{"compound": "FeMn3B2", "space_group": "#42", "system": "+2% biaxial strain in the (001) plane", "method": "HSE06 hybrid DFT", "computed bandgap [eV]": 0.0}
{"compound": "CaMg5P4", "space_group": "#164", "method": "DD-PBE0", "computed bandgap [eV]": 2.0}
{"compound": "ordered Si0.4375Ge0.5625", "space_group": "#156", "method": "evGW@r²SCAN", "computed bandgap [eV]": 0.7}
{"compound": "Ba2CN2Br2", "space_group": "#12", "system": "-1.5% biaxial strain in the (001) plane", "method": "HSE06 hybrid DFT", "computed bandgap [eV]": 5.1}
{"compound": "Fr2Au2SeS", "space_group": "Amm2", "method": "TASK", "computed bandgap [eV]": 3.1}
{"compound": "Hf2Zr2C", "space_group": "#164", "method": "r²SCAN+rVV10", "computed bandgap [eV]": 0.0}
{"compound": "InGa3P2Sb2", "space_group": "#160", "method": "r2SCAN meta-GGA", "computed bandgap [eV]": 0.0}
{"compound": "Rb2HfCl2I4", "space_group": "C2/m", "method": "HSE06 hybrid DFT", "computed bandgap [eV]": 3.4}